Calculated properties

Calculations on Ge3Si (No. 115) (external pressure of 8 GPa) with PBEsol (remark: doubtful: the gap is so narrow that the bands may be inverted) yield a conduction-band effective mass of 0.38 m₀. Calculations on ZrSiN2O (No. 9) with PBEsol yield a conduction-band effective mass of 2.19 m₀. Calculations on Ra2ZrTiO6 (Fm-3m) with PBEsol+U yield a conduction-band effective mass of 0.63 m₀. Calculations on KAlSe2O8 (No. 12) with rMS-RPBEl yield a conduction-band effective mass of 0.66 m₀. With vdW-DF3-opt1, we obtain for CaGaAlS4 (No. 125) a conduction-band effective mass of 0.35 m₀. With PBEsol, we obtain for Bi12SnO20 (No. 197) a conduction-band effective mass of 0.55 m₀. Calculations on SrGaInS4 (P4/nbm) with PBEsol yield a conduction-band effective mass of 0.41 m₀. Calculations on CsLi2Bi (No. 59) with HLE17 yield a conduction-band effective mass of 0.28 m₀. Calculations on CaPbSSe (No. 160) with PBEsol yield a conduction-band effective mass of 0.22 m₀. Calculations on RbLi2VO4 (No. 121) with LMBJ yield a conduction-band effective mass of 5.90 m₀. With r2SCAN, we obtain for GeSi11 (No. 156) a conduction-band effective mass of 0.28 m₀. With r2SCAN, we obtain for HgCd3S2Se2 (No. 160) a conduction-band effective mass of 0.07 m₀.